{"formula": "At₃CsRb₂", "sg": "P3̄m1, trigonal", "xc": "DFT (LDA)", "θD from the mean sound velocity [K]": 95.61}
{"formula": "MgS₅SeZn₅", "sg": "Cm, monoclinic", "xc": "DFT-PBEsol", "θD from the mean sound velocity [K]": 330.5}
{"formula": "intermetallic ZrCuIn₂", "sg": "P4/mmm, tetragonal", "xc": "hybrid DFT (HSE06)", "θD from the mean sound velocity [K]": 327.1}
{"formula": "CaAl₂S₄ (calcium thioaluminate)", "sg": "Cccm, orthorhombic", "xc": "PET-OMAD-S (machine-learned potential)", "θD from the mean sound velocity [K]": 373.6}
{"formula": "HgZn5S3Se3", "sg": "P3m1", "xc": "DFT-PBEsol", "θD from the mean sound velocity [K]": 266.5}
{"formula": "Ag2CdSiSe3Te", "sg": "Cm", "xc": "SOGGA", "θD from the mean sound velocity [K]": 179.1}
{"formula": "lithium zinc gallium selenide (LiZn₂GaSe₄)", "sg": "I4̄2m, tetragonal", "xc": "DFT-PBEsol", "θD from the mean sound velocity [K]": 256.0}
{"formula": "titanium telluride (Ti₅Te)", "sg": "Cmmm, orthorhombic", "xc": "DFT-PBEsol", "θD from the mean sound velocity [K]": 311.0}